First-principles data

Formula  Case  Theory  Remark  Result
gas-phase dissociation CrO2H(OiPr) → CrO2H + OiPr  -  CCSD(T)//ωB97X-D3(BJ)  not checked against measurements; some of this molecule's thresholds have a large triples correction  bond dissociation energy (BDE) at 0 K 4.21 eV
V_O + 2 H near the a-HfO$_2$/a-InGa$_3$Zn$_2$O$_8$ interface  0.7 Å into the a-InGa$_3$Zn$_2$O$_8$ from interface 1  HISS  one site in one model; a nearby site is lower; a lower state of another sort isn't counted; a lower structure may be missing; the passivant doesn't stay bonded at the defect; not checked against measurements  E$_b$ relative to 2 free H atoms (positive if bound), at fixed charge q = +2 5.31 eV